Simulation summary

| formula | space group | case | method | remark | result | observed |
|---|---|---|---|---|---|---|
| L10 NiFe | P4/mmm | - | HSE | doubtful: it relaxed to a cell whose proportions differ from the given one's by over 8% | D(E) averaged from about 0.4 eV below to about 0.4 eV above E_F 0.296 states/eV per atom; spin polarization near E_F -26.98 %; maximum spin magnetic moment on a single atom 3.431 μ_B | Fe0.5Ni0.5 (alloy, Fm-3m): ordered moment 2.54 μB (single crystal, for Fe, 300 K, disordered, neutron scattering) |
| tetragonal spinel GeCu₂O₄ | - | Se-on-Cu substitution (Se_Cu), 1 of 8 replaced | GGA-PBEsol | not the ground state; doubtful: it relaxed to a cell whose proportions differ from the given one's by over 8% | D(E) averaged from about 0.4 eV below to about 0.4 eV above E_F 0.330 states/eV per atom; spin polarization near E_F -14.01 %; net spin magnetization integrated over the cell 5.725 μ_B; maximum spin magnetic moment on a single atom 0.574 μ_B | - |
| Ir₃CuAl₄ | P4/mmm | - | HSE | - | D(E) averaged from about 0.4 eV below to about 0.4 eV above E_F 0.147 states/eV per atom | - |
| Sc₉ZrAl₂ | P4/mmm | Ga-on-Al substitution (Ga_Al), 1 of 4 replaced | r²SCAN+SOC | - | D(E) averaged from about 0.4 eV below to about 0.4 eV above E_F 1.250 states/eV per atom | - |